Calculated properties

* orthorhombic TaWCo₆ (space group Pmm2): HSE06 computed energy gap 0.00 eV
* rhombohedral Fe₂Co₂In (space group R3̄m): LDA C13 130.4 GPa, C33 304.4 GPa, C44 63.94 GPa, largest atomic spin magnetic moment 2.469 μB, E_MCA (positive: easy axis, negative: easy plane) 0.156 meV per atom, MAE density (easy axis if positive) 2.078 MJ/m³
* triclinic ordered CuInS₀.₅Se₁.₅ (space group P1): r²SCAN cell volume per atom 23.7 Å^3/atom
* Y3Au2Cd3 (space group P-62m): HSE06 (remark: doubtful) DOS near EF (about ±0.2 eV) 0.666 states/eV per atom
* monoclinic C₂₈H₂₂O₂S₄ (space group P2₁/c), under 0.5 GPa: SCC-DFTB+LJ (tight binding) hole effective mass (harmonic mean over directions) 3.427 m0
* orthorhombic CoNiB (space group Aem2), under biaxial strain of -0.75% in the (100) plane: PET-OMat-S (machine-learned potential) cell volume per atom 8.6 Å^3/atom
* monoclinic ordered PbMnS₀.₅Te₁.₅ (space group C2/m): PBEsol (remark: not the ground state) cell volume per atom 25.8 Å^3/atom
* B2Al4N5As (space group P3m1): PBEsol computed energy gap 0.00 eV
* rhombohedral ordered Cd₀.₇₅Zn₀.₂₅S₀.₅Te₀.₅ (space group R3m), under biaxial strain of +0.5% in the (0001) plane: HSE06 relative change in the (0001) interplanar spacing -0.362 %
* monoclinic IrNiCu₂ (space group C2/m), under biaxial strain of -2% in the (100) plane: PBEsol cell volume per atom 11.6 Å^3/atom
* tetragonal U₂Rh₂Ga (space group P4/mbm): rMS-RPBEl (remark: doubtful: it includes the strain energy of another functional's geometry) formation energy from the elements -0.34 eV/atom
* orthorhombic Fe₃Ni (space group Immm), under 2 GPa: PBEsol+DMFT maximum long-time d-shell magnetic moment in the paramagnetic phase 1.905 μB, maximum equal-time d-shell moment 2.408 μB
* tetragonal ordered HgGe₀.₅Si₀.₅P₂ (space group I4̄): r²SCAN a-axis lattice constant 5.691 angstrom, c 10.75 angstrom, crystal density 5.972 g/cm³, mean distance to the closest neighbouring atom 2.341 angstrom
* cubic Ti₆PdIn (space group Pm3̄), under 1.5 GPa: PBEsol DOS near EF (about ±0.2 eV) 1.273 states/eV per atom
* tetragonal InGa₂Se₄ (space group P4̄2m), +2.4% (100) biaxial strain, out-of-plane dimension fixed: HSE06 computed energy gap 0.00 eV
* monoclinic V₂ReS₆ (space group Cm), -0.75% [010] uniaxial strain: r2SCAN+D3(BJ) a-axis lattice constant 5.437 angstrom, cell length b 9.332 angstrom, c 6.214 angstrom, crystal density 5.286 g/cm³, mean distance to the closest neighbouring atom 2.332 angstrom, min. V–1NN distance 2.328 angstrom
* hexagonal LaLiGa (space group P6₃/mmc): PBEsol crystal density 5.344 g/cm³, mean distance to the closest neighbouring atom 2.932 angstrom, a-axis lattice constant 4.810 angstrom, c 6.685 angstrom, mean distance between the lithium site and the 3 closest atoms 2.777 angstrom
* Ti3STe5 (space group P3m1): BEEF-vdW DOS near EF (about ±0.2 eV) 0.493 states/eV per atom
* rhombohedral magnesium hafnate (space group R3̄): PBEsol formation energy from the elements -3.29 eV/atom
* Ga2SeTe2 (space group Imm2), +2.25% uniaxial strain along [100]: PBEsol (remark: doubtful) hole effective mass (harmonic mean over directions) 0.279 m0
* RuPd5 (space group C2/m), +1.6% uniaxial strain along [100]: r²SCAN d_max from Pd to its first coordination shell 2.809 angstrom, mean transverse normal strain -0.521 %
* hexagonal Mn₆NiBi₂ (space group P6̄2m), -3% (101̄0) biaxial strain, out-of-plane dimension fixed: PBEsol+DMFT computed energy gap 0.00 eV
* Au6Al (space group R-3): r2SCAN+D3(BJ) formation energy from the elements -0.08 eV/atom
* orthorhombic Cr₃Rh₁₃ (space group Amm2), under 16 GPa: PBEsol (remark: doubtful) d_max from Rh to its first coordination shell 2.698 angstrom, (V − V0)/V0 -5.016 %